Computed values

We ran r²SCAN on Sc3PtAu2 (P4/mmm) and found that its mean atomic volume is 19 A^3/atom.

We ran r²SCAN on Ce6Mg23P (Fm-3m) and found that its Vzz(P) is 0.00 ×10²¹ V/m².

When Rb2LaNpSe4 (P2/m) is calculated with r2SCAN+rVV10, the electron DOS mass mde is 1.1 m_e, the effective DOS Nc (T = 300 K) is 2.8e+19 per cm³, the energy of the next same-spin conduction band above the lowest conduction band is 0.04 eV, the valence-band hole effective mass is 0.87 m_e, the hole density-of-states effective mass is 2.4 m_e and the valence band effective density of states Nv at 300 K is 9.3e+19 per cm³.

When Zn3TeO6 (C2/c) is calculated with r²SCAN, the avg. Bader vol. (Zn) is 9.9 Å3, the avg. Bader vol. (Te) is 8.5 Å3 and the avg. Bader vol. (O) is 12.8 Å3.